compound  space group  method  result
K2SnTeO6  R3  DFT-r2SCAN  potassium 3p occupation number per atom 6.0; band center ε_3p − E_VBM of occupied K states -11.08 eV; tin 5s occupation number per atom 0.7; band center ε_5s − E_VBM of occupied Sn states -5.73 eV; tin 5p occupation number per atom 0.9; band center ε_5p − E_VBM of occupied Sn states -3.20 eV
Y3CuAl3  C2/m  DFT-r2SCAN  yttrium 4d occupation number per atom 2.0; normalized first moment of the occupied Y 4d projected density of states about EF -1.51 eV; copper 3d occupation number per atom 9.7; normalized first moment of the occupied Cu 3d projected density of states about EF -3.21 eV; aluminum 3p occupation number per atom 2.5; normalized first moment of the occupied Al 3p projected density of states about EF -1.81 eV
BaPt2In2  I4/mmm  DFT-r2SCAN  barium 5p occupation number per atom 6.0; normalized first moment of the occupied Ba 5p projected density of states about EF -13.75 eV; platinum 5d occupation number per atom 9.2; normalized first moment of the occupied Pt 5d projected density of states about EF -2.87 eV; indium 5s occupation number per atom 1.3; normalized first moment of the occupied In 5s projected density of states about EF -5.94 eV
CaLa2P  No. 166  r2SCAN+rVV10  lanthanum 5d occupation number per atom 2.3; normalized first moment of the occupied La 5d projected density of states about EF -1.64 eV; lanthanum 4f occupation number per atom 0.1; normalized first moment of the occupied La 4f projected density of states about EF -1.78 eV; phosphorus 3p occupation number per atom 3.6; normalized first moment of the occupied P 3p projected density of states about EF -2.65 eV